r2SCAN+rVV10 gives orthorhombic Ge₃Zr (Cmcm) a total magnetic moment per atom of 0.0 μB per atom.